Simulation summary

- elemental silicon (Si), Se-vacancy complex (VSi–SeSi), charge -1, spin 1/2, about Cs symmetry, nucleus: Si with 4 Si at 2.37 to 2.43 Å, 2.43 Å from the atom with the most spin, mean of 2 alike: r2SCAN on HSE06 geometries (remark: sensitive to the k-mesh) net spin on the atom (in its Voronoi cell) 0.062 electrons
- 4H-SiC (P63mc), F on C's site next to interstitial F, 4H polytype, charge +1, spin 1/2, on the quasi-cubic site of C, about C1 symmetry, nucleus: Si with 1 F at 1.80 Å and 3 C at 1.83 to 1.85 Å, 3.63 Å from the atom with the most spin: PBEsol on HSE06 geometries (remark: probably depends on the cell's size) net spin on the atom (in its Voronoi cell) 0.111 electrons
- m-hafnium(IV) oxide, Cu at an interstitial site (Cu_i), charge 0, spin 1/2, about C1 symmetry, nucleus: Hf with 7 O at 2.08 to 2.26 Å and 1 Cu at 2.70 Å, 2.7 Å from the atom with the most spin: PBEsol on HSE06 geometries (remark: this charge is never the stable one) net spin on the atom (in its Voronoi cell) 0.092 electrons
- Si2N2O (Cmc21), Ge on Si's site, charge -1, spin 1/2, about C1 symmetry, nucleus: Si with 1 O at 1.61 Å and 3 N at 1.73 to 1.75 Å, 2.99 Å from the atom with the most spin: DD-PBE0 on HSE06 geometries (remark: this charge is never the stable one) net spin on the atom (in its Voronoi cell) 0.004 electrons
- quartz (silicon(IV) oxide) (P3_221, no. 154), substitutional Sc on the Si site (ScSi), charge 0, spin 1/2, about C1 symmetry, nucleus: Si with 4 O at 1.59 to 1.63 Å, 4.18 Å from the atom with the most spin: DD-PBE0 on HSE06 geometries (remark: HSE06, which gave the structure, may spread the hole too far) net spin on the atom (in its Voronoi cell) 0.000 electrons
- zinc-blende SiGe, native Si interstitial (Si_i), an ordered alloy, charge +1, spin 1/2, about C1 symmetry, nucleus: Si with 3 Ge at 2.35 to 2.49 Å and 1 Si at 2.41 Å, with the most spin: HSE06 (remark: this charge is never the stable one; sensitive to the k-mesh) net spin on the atom (in its Voronoi cell) 0.362 electrons, net s spin on the atom (in its PAW sphere) 0.013 electrons, net p spin on the atom (in its PAW sphere) 0.136 electrons, net d spin on the atom (in its PAW sphere) 0.003 electrons
- rutile germanium(IV) oxide, oxygen–germanium divacancy (VO–VGe), charge -1, spin 1/2, about Cs symmetry, nucleus: O with 2 Ge at 1.78 Å, 2.78 Å from the atom with the most spin, mean of 2 alike: r2SCAN on HSE06 geometries net spin on the atom (in its Voronoi cell) 0.040 electrons
- β-trisilicon tetranitride, N on the Si site (NSi), charge +2, spin 1/2, about Cs symmetry, nucleus: Si with 4 N at 1.72 to 1.73 Å, 1.72 Å from the atom with the most spin, the higher in isotropic coupling's size of 2 such: PBEsol on HSE06 geometries net spin on the atom (in its Voronoi cell) 0.008 electrons
- monoclinic gallium sesquioxide, native O interstitial neighboring substitutional Si on the Ga site (O_i–Si_Ga), charge 0, spin 1/2, on the Ga site with 4 O at a mean 1.84 Å, about C1 symmetry, nucleus: Si with 5 O at 1.69 to 1.76 Å, part of the defect, 1.7 Å from the atom with the most spin: DD-PBE0 on HSE06 geometries (remark: this charge is never the stable one) net spin on the atom (in its Voronoi cell) -0.013 electrons
- hafnium zirconate (HfZrO4) (Pc, no. 7), native O interstitial (O_i), polar orthorhombic phase, Hf and Zr in alternate (001) planes, charge -1, spin 1/2, about C1 symmetry, nucleus: Hf with 8 O at 2.05 to 2.33 Å, 4.32 Å from the atom with the most spin: DD-PBE0 on HSE06 geometries (remark: this charge is never the stable one) net spin on the atom (in its Voronoi cell) 0.018 electrons
- gallium monoarsenide (GaAs), As on the Ga site (AsGa), charge +1, spin 1/2, about Td symmetry, nucleus: Ga with 4 As at 2.44 to 2.47 Å, 2.47 Å from the atom with the most spin, mean of 12 alike: DD-PBE0 on HSE06 geometries net spin on the atom (in its Voronoi cell) 0.007 electrons